ωB97M-V//ωB97X-D3(BJ) run on the gas-phase dissociation ZrCl4⁺ → ZrCl3⁺ + Cl (remark: not checked against measurements) finished: dissociation energy at 0 K = 1.45 eV
ωB97M-V//ωB97X-D3(BJ) run on gas-phase dissociation MoCp2(OH)2⁺ → MoCp(OH)2 + Cp⁺ (remark: not checked against measurements; a ground state's spin is unsure) finished: dissociation energy at 0 K = 4.47 eV
ωB97M-V//ωB97X-D3(BJ) run on gas-phase reaction Ir(NH2)⁻ → Ir⁻ + NH2 (remark: not checked against measurements) finished: dissociation energy at 0 K = 2.60 eV
ωB97M-V//ωB97X-D3(BJ) run on gas-phase dissociation RhCp(PF3)⁻ → RhCp + PF3⁻ (remark: not checked against measurements) finished: dissociation energy at 0 K = 3.87 eV
ωB97M-V//ωB97X-D3(BJ) run on gas-phase dissociation tBuSH⁻ (in loosely held pieces) → (CH3)2CSH + CH3⁻, parent molecule: tert-butanethiol (remark: not checked against measurements; the ion is at best metastable) finished: dissociation energy at 0 K = 2.95 eV
ωB97M-V//ωB97X-D3(BJ) run on the gas-phase dissociation Si3H8⁺ → Si2H5 + SiH3⁺ (remark: not checked against measurements) finished: dissociation energy at 0 K = 2.08 eV
ωB97M-V//ωB97X-D3(BJ) run on CFBr2⁻ formation by gas-phase elimination of atomic Cl from CFClBr2⁻ (remark: not checked against measurements) finished: dissociation energy at 0 K = 2.16 eV
ωB97M-V//ωB97X-D3(BJ) run on the gas-phase dissociation In(tBu)3⁺ → In(tBu)2 + tBu⁺ (remark: not checked against measurements) finished: dissociation energy at 0 K = 1.91 eV
ωB97M-V//ωB97X-D3(BJ) run on the gas-phase dissociation Zr(OMe)4(OH2)⁻ (in loosely held pieces) → Zr(OMe)4⁻ + H2O (remark: not checked against measurements; the ion is at best metastable) finished: dissociation energy at 0 K = 0.56 eV
ωB97M-V//ωB97X-D3(BJ) run on gas-phase dissociation SnMe3(CH2Ph)⁻ → SnMe3 + CH2Ph⁻ (remark: not checked against measurements; the ion is at best metastable) finished: dissociation energy at 0 K = 1.23 eV
ωB97M-V//ωB97X-D3(BJ) run on gas-phase dissociation S(OH)(OEt)⁺ → S(OH)⁺ + OEt (remark: not checked against measurements; a structure keeps a stray imaginary mode) finished: dissociation energy at 0 K = 3.89 eV
ωB97M-V//ωB97X-D3(BJ) run on WCl4⁺ + NH2 dissociation channel of isolated WCl4(NH2)⁺ (remark: not checked against measurements) finished: dissociation energy at 0 K = 2.77 eV
ωB97M-V//ωB97X-D3(BJ) run on formation of the O2CH⁻ fragment ion from gas-phase Rh(O2CH)2⁻ by neutral loss of Rh(O2CH) (remark: not checked against measurements) finished: dissociation energy at 0 K = 2.46 eV
ωB97M-V//ωB97X-D3(BJ) run on the gas-phase dissociation MoCpCl(CO)2⁺ → MoCpCl(CO)⁺ + CO (remark: not checked against measurements; a ground state's spin is unsure) finished: dissociation energy at 0 K = 1.25 eV
ωB97M-V//ωB97X-D3(BJ) run on formation of the NH2⁻ fragment ion from gas-phase RhF2(NH2)⁻ by neutral loss of RhF2 (remark: not checked against measurements) finished: dissociation energy at 0 K = 3.83 eV
ωB97M-V//ωB97X-D3(BJ) run on gas-phase dissociation Ni(CO)2(NCMe)⁺ → Ni(CO)2⁺ + MeCN, NCMe: acetonitrile (remark: not checked against measurements; far from the other functionals; the double hybrid and the other functionals disagree) finished: dissociation energy at 0 K = 1.94 eV
ωB97M-V//ωB97X-D3(BJ) run on gas-phase dissociation Mo(NtBu)2(NH2)⁻ → Mo(NtBu)2⁻ + NH2 (remark: not checked against measurements) finished: dissociation energy at 0 K = 3.90 eV
ωB97M-V//ωB97X-D3(BJ) run on gas-phase dissociation SnMe(OH)2⁺ → Sn(OH)2⁺ + CH3 (remark: not checked against measurements) finished: dissociation energy at 0 K = 3.05 eV
ωB97M-V//ωB97X-D3(BJ) run on gas-phase dissociation BMe2(OSiMe3)⁺ → BMe2 + OSiMe3⁺ (rearranged) (remark: not checked against measurements) finished: dissociation energy at 0 K = 3.38 eV
ωB97M-V//ωB97X-D3(BJ) run on gas-phase dissociation Co(tBu-dad)⁻ → Co⁻ + tBu-dad, tBu-dad: 1,4-di-tert-butyl-1,4-diazabutadiene (remark: not checked against measurements; a ground state's spin is unsure) finished: dissociation energy at 0 K = 1.90 eV
ωB97M-V//ωB97X-D3(BJ) run on gas-phase dissociation GaH(OMe)⁺ → GaH + OCH3⁺ (rearranged) (remark: not checked against measurements) finished: dissociation energy at 0 K = 2.32 eV
ωB97M-V//ωB97X-D3(BJ) run on gas-phase dissociation AlMe(OAc)⁺ → AlMe⁺ + OAc (remark: not checked against measurements) finished: dissociation energy at 0 K = 6.03 eV
ωB97M-V//ωB97X-D3(BJ) run on gas-phase dissociation SiCl2(NHtBu)⁻ → SiCl(NHtBu)⁻ + Cl (remark: not checked against measurements) finished: dissociation energy at 0 K = 4.82 eV
ωB97M-V//ωB97X-D3(BJ) run on gas-phase dissociation ZnCl(OiPr)⁻ → Zn(OiPr) + Cl⁻ (remark: not checked against measurements) finished: dissociation energy at 0 K = 1.69 eV